DFT results

At the DD-RSH-CAM level, a neutral vacancy on the Zn sublattice (site 4 of 4) in monoclinic CdZn<sub>2</sub>S<sub>3</sub> (space group Cm, no. 8) (36-atom host supercell) (remark: doubtful) shows a net spin moment of the cell of 2 μB. According to GGA-PBEsol, the (100) surface of ZrNb2N (space group P4/nmm) (6.6 Å film) has a calculated band gap of 0.00 eV. According to r2SCAN+D3(BJ), Nb on the Ti site in 1T-titanium disulfide (sublattice concentration 1/9) has a calculated gap between filled and empty levels of 0.000 eV. According to HSE06 hybrid DFT, the (11-20) surface of ScIn2N3 (space group P3m1) (5.2 Å film) has an ionization potential of 5.07 eV. According to r2SCAN meta-GGA, a (001) slab of orthorhombic NbNiAs (space group Pnma, no. 62) (slab thickness = 10.8 Å) has a work function of 4.04 eV. According to r2SCAN meta-GGA, a neutral In vacancy in Ta3In2Se6 (space group C2) (33-atom cell) has a density of states within about 0.4 eV of the Fermi level of 0.377 states/eV per atom. At the r2SCAN+SOC level, D03 Ta<sub>3</sub>W (space group Fm-3m, no. 225) shows a density of states within about 0.2 eV of the Fermi level of 1.042 states/eV per atom and a mean Fermi velocity of 6.035 10⁵ m/s. According to HISS, tetragonal SnCuCr<sub>4</sub>Se<sub>8</sub> (space group I-4m2, no. 119) has a largest spin moment on one atom of 3.160 μB.